{"formula": "dissociation of adsorbed SiH2I2 into SiHI2* and H* on the Ni/Si-terminated (111) surface of NiSi at an EtCp precoverage of 1.9 nm⁻²", "case": "cell cross-section 1.54 nm^2", "xc": "rev-vdW-DF2", "remark": "the saddle has no imaginary mode on a rigid slab", "Si-H distance in the transition state (breaking bond) [Å]": 1.63, "net Bader charge on the adsorbate in the transition state [e]": -0.41, "zero-point correction to the forward barrier [eV]": -0.04}
{"formula": "tantalum hemicarbide", "sg": "#164", "case": "Rh diffusion by exchange with a vacancy, substituting for Ta, as a complex with a vacant Ta site", "xc": "optB86b-vdW on r²SCAN geometries", "remark": "not checked against measurements; activation energies built on it missed their lab check", "migration barrier (within the (001) plane) [eV]": 3.08, "upper bound on the migration barrier (in all three dimensions) [eV]": 5.47, "top of the highest hop in which the guest moves (above the lowest guest-vacancy pair) [eV]": 3.00}
{"formula": "an O vacancy near the interface of amorphous Al2O3 on amorphous InGa3Zn2O8", "case": "2.3 Å into the amorphous InGa3Zn2O8 from interface 2, total charge 0, reaction: the O vacancy + H2 → 2 H on its cations", "xc": "HSE06 + transition-state theory with a kT/h prefactor", "remark": "one path at one site in one model; only one step of a longer route, starting from an intermediate; not checked against measurements", "log10 of the zero-point-corrected forward rate per second (at 125 °C)": 7.0, "log10 of the zero-point-corrected forward rate per second (at 400 °C)": 9.7, "log10 of the zero-point-corrected reverse rate per second (at 125 °C)": -5.3, "log10 of the zero-point-corrected reverse rate per second (at 400 °C)": 2.4}
{"formula": "a 5-atom Nb cluster on bare β-Mo2N(001)", "case": "unreacted with the surface", "xc": "PBEsol", "remark": "the same calculation in r2SCAN+rVV10 missed its lab check", "energy of the heaped or upright form less the flat-lying form [eV]": -0.12}
{"formula": "a-Al2O3 with OH coverage of 7.2 nm⁻²", "case": "N atom (in C16H41N4Ta; bonded to C and Ta) of reacted Ta(NtBu)(NEt2)3 (turned into C16H41N4Ta (with H2 from the slab, on O)), θ = 0.45 nm⁻²", "xc": "r²SCAN on r²SCAN+rVV10 geometries", "remark": "one small patch, and a learned potential made the glass; the surface is metastable, as it has a lower form; other products may be lower", "Bader charge of N (ground state) [e]": -1.25, "Bader charge of N (with the core hole, counting its charge) [e]": -1.14, "adsorbate's gain of Bader electrons with the core hole (which overstates the charge transfer)": 0.16}
{"formula": "hydroxyl-covered monoclinic HfO2(-111) with OH densities of 2.3 nm⁻² (terminal) and 2.3 nm⁻² (bridging)", "case": "O atom (bonded to S; accepting an H bond from O) of intact adsorbed SOCl2, θ = 0.76 nm⁻²", "xc": "r²SCAN on r²SCAN+rVV10 geometries", "remark": "partly dissociated, with a bond stretched by over 18%; at best metastable, as a reacted form is lower", "Bader charge of O (ground state) [e]": -1.25, "Bader charge of O (with the core hole, counting its charge) [e]": -0.74, "adsorbate's gain of Bader electrons with the core hole (which overstates the charge transfer)": 0.30}
{"formula": "amorphous In-Zn oxide (In:Zn = 1:2)", "case": "O atom (bonded to 2 In and 2 Zn; 3.46 Å from the defect) at interstitial H (charge -1; as a hydroxyl; nearest metals In at 2.4 Å, Zn at 2.5 Å, Zn at 2.5 Å, In at 2.6 Å and Zn at 3.4 Å)", "xc": "HSE06 on r²SCAN geometries", "remark": "such values missed their lab check; a learned potential made the glass; it may ionize in a larger cell; metals trap two of the electrons, and in HSE06 such forms are almost never as stable as charge +1", "quadrupole coupling C_Q of ¹⁷O [MHz]": -1.35}
{"formula": "ruthenium monosilicide", "sg": "#221", "case": "migration of the Ru vacancy, self-diffusion", "xc": "RPBE on r²SCAN geometries", "remark": "not checked against measurements; sensitive to the numerical settings; activation energies built on it missed their lab check", "migration barrier (in all three dimensions) [eV]": 3.59}